[PET-MAD-S 1.6 (machine-learned potential)] Chevrel-phase Mo3S4, S-site B (4-fold site), 1 in 16: substitution energy = 3.35 eV
[PBEsol] VPt2Pd6 intermetallic (No. 69), Pt-site Cu, 1 in 6: substitution energy = 0.03 eV